{"compound": "Ca3WO6", "space_group": "C2/m", "system": "+3% uniaxial strain along [100]", "method": "GGA-PBEsol", "energy relative to the unstrained cell [meV/atom]": 6.619, "uniaxial stress, positive in tension [GPa]": 5.399}
{"compound": "Cu2CdSnS2Se2", "space_group": "C2", "system": "+1.5% biaxial strain in the (001) plane, other dimensions held", "method": "LDA", "energy relative to the unstrained cell [meV/atom]": 4.717, "mean in-plane stress, positive in tension [GPa]": 2.316}